{"compound": "ZrSi2", "space_group": "Cmcm", "system": "Ar migration by the interstitial mechanism, at rest Ar takes a site of Si and pushes that atom out", "method": "RPBE on rescaled r²SCAN geometries", "remark": "not checked against measurements; the small cell strains the saddle, raising its energy; reaching this path from the most stable site may cost more", "energy barrier to diffusion parallel to the (010) plane uncorrected for zero-point vibrations [eV]": 0.71, "energy barrier to diffusion parallel to the (010) plane with zero-point vibrational energy from r2SCAN [eV]": 0.70}